Simulation summary

When VPt (P4/mmm) (-2% biaxial strain in the (001) plane) is calculated with HSE12s+SOC, the computed band gap is 0.00 eV.
We ran HSE on rhombohedral Sc2SbTe (No. 166) and found that its computed band gap is 0.00 eV.
When tetragonal intermetallic La2Ni (No. 140) is calculated with WC, the computed band gap is 0.00 eV.
We ran GGA-PBEsol on tetragonal intermetallic TiAgAl6 (No. 123) (on the lattice of TiCuAl6) and found that its computed band gap is 0.00 eV.